Relaxed structures from a DFT study of the gas-phase ligand exchange Nb((CH3)3CN)(N(CH3)2)3 + Al(CH3)2Cl → Nb((CH3)3CN)(N(CH3)2)2Cl + Al(N(CH3)2)(CH3)2

They can include metastable forms and fragments. Learned potentials proposed many of the starting structures.

The products' complex (1 Al, 12 C, 1 Cl, 33 H, 4 N and 1 Nb atoms, singlet), relaxed in ωB97X-D3(BJ):
52
pbc="F F F"
Nb 0.155 0.068 1.006
C -2.374 -2.426 -0.952
H -3.132 -1.722 -0.575
H -1.98 -2.037 -1.903
H -2.866 -3.392 -1.152
C -1.246 -2.602 0.073
C -0.161 -3.538 -0.475
H 0.245 -3.151 -1.422
H 0.663 -3.629 0.249
H -0.577 -4.541 -0.662
C -1.797 -3.154 1.396
H -2.581 -2.493 1.795
H -2.228 -4.157 1.246
H -0.991 -3.221 2.142
N -0.657 -1.306 0.347
C -2.556 0.611 2.473
H -3.182 1.521 2.404
H -2.681 0.196 3.492
H -2.932 -0.124 1.75
N -1.167 0.908 2.199
C -0.61 1.912 3.087
H -1.174 2.863 3.045
H -0.598 1.553 4.133
H 0.439 2.137 2.823
C -0.168 2.935 -0.095
H -0.186 3.661 -0.926
H 0.767 3.102 0.459
H -1.011 3.155 0.581
N -0.249 1.556 -0.594
C -1.554 1.364 -1.24
H -1.616 0.359 -1.671
H -2.374 1.481 -0.51
H -1.703 2.106 -2.046
C 3.066 1.15 0.559
H 3.446 0.697 1.488
H 3.92 1.384 -0.101
H 2.587 2.106 0.817
N 2.112 0.249 -0.107
C 2.772 -1.038 -0.374
H 2.083 -1.712 -0.898
H 3.666 -0.894 -1.009
H 3.085 -1.52 0.566
Al 1.287 1.044 -1.667
C 0.777 -0.319 -2.987
H 0.163 0.118 -3.795
H 1.663 -0.762 -3.474
H 0.196 -1.148 -2.551
C 2.28 2.618 -2.315
H 1.707 3.149 -3.096
H 2.532 3.362 -1.541
H 3.231 2.312 -2.787
Cl 1.506 -0.789 2.795

The reactants' complex (1 Al, 12 C, 1 Cl, 33 H, 4 N and 1 Nb atoms, singlet), relaxed in ωB97X-D3(BJ):
52
pbc="F F F"
Nb -0.5 0.3 0.375
C 1.708 1.882 -2.506
H 1.985 2.296 -3.489
H 2.459 1.126 -2.23
H 1.753 2.696 -1.767
C 0.302 1.265 -2.557
C -0.729 2.329 -2.965
H -0.718 3.171 -2.257
H -1.74 1.895 -2.964
H -0.512 2.716 -3.974
C 0.282 0.11 -3.571
H 0.956 -0.7 -3.255
H 0.605 0.463 -4.563
H -0.733 -0.303 -3.672
N -0.06 0.777 -1.244
C -3.09 -1.128 1.067
H -4.089 -0.782 0.742
H -2.854 -0.645 2.022
H -3.146 -2.216 1.253
N -2.091 -0.827 0.05
C -2.484 -1.389 -1.232
H -1.721 -1.185 -1.991
H -2.61 -2.485 -1.153
H -3.448 -0.967 -1.576
C 1.854 -1.573 -0.436
H 1.063 -2.217 -0.844
H 2.175 -0.876 -1.225
H 2.715 -2.212 -0.165
N 1.354 -0.842 0.736
C 2.351 0.147 1.182
H 2.003 0.644 2.1
H 3.318 -0.337 1.404
H 2.519 0.915 0.406
C -1.69 2.304 2.333
H -1.152 2.683 3.222
H -2.205 1.381 2.629
H -2.465 3.045 2.06
N -0.785 2.081 1.216
C -0.265 3.342 0.718
H -1.076 3.998 0.344
H 0.262 3.893 1.521
H 0.447 3.174 -0.098
Al 0.908 -2.09 2.151
C 2.455 -2.442 3.302
H 2.195 -3.16 4.098
H 2.838 -1.534 3.798
H 3.294 -2.888 2.738
C -0.131 -3.574 1.401
H -0.701 -4.09 2.194
H 0.515 -4.335 0.928
H -0.86 -3.239 0.645
Cl -0.46 -0.595 3.095

An intermediate (1 Al, 12 C, 1 Cl, 33 H, 4 N and 1 Nb atoms, singlet), relaxed in ωB97X-D3(BJ):
52
pbc="F F F"
Nb 0.556 0.513 -0.008
C -0.903 -2.844 -1.631
H -1.809 -2.621 -1.05
H -1.167 -3.564 -2.421
H -0.17 -3.321 -0.962
C -0.318 -1.563 -2.244
C -1.35 -0.879 -3.151
H -0.927 0.042 -3.581
H -2.247 -0.603 -2.577
H -1.648 -1.548 -3.974
C 0.955 -1.896 -3.036
H 0.73 -2.598 -3.854
H 1.388 -0.983 -3.471
H 1.71 -2.354 -2.379
N 0.034 -0.643 -1.185
C 1.646 2.203 -2.404
H 2.665 2.581 -2.617
H 1.513 1.258 -2.946
H 0.925 2.939 -2.81
N 1.449 1.995 -0.987
C 1.639 3.203 -0.21
H 2.69 3.549 -0.234
H 0.99 4.028 -0.564
H 1.377 3.04 0.853
C 3.15 0.378 1.426
H 4.07 0.4 0.808
H 3.424 -0.008 2.427
H 2.827 1.423 1.559
N 2.112 -0.423 0.807
C 2.511 -1.806 0.655
H 2.765 -2.264 1.631
H 3.405 -1.901 0.006
H 1.698 -2.39 0.205
C -0.726 -1.272 2.196
H -1.362 -1.427 3.088
H -1.135 -1.868 1.37
H 0.287 -1.641 2.426
N -0.69 0.148 1.816
C -0.087 0.939 2.9
H -0.677 0.869 3.83
H 0.938 0.593 3.117
H -0.054 2.005 2.62
Al -2.436 0.835 1.356
C -3.23 1.852 2.833
H -3.421 1.216 3.717
H -4.206 2.268 2.53
H -2.609 2.7 3.168
C -3.517 -0.5 0.418
H -4.434 -0.036 0.016
H -2.981 -0.947 -0.433
H -3.84 -1.322 1.08
Cl -1.511 2.246 -0.131
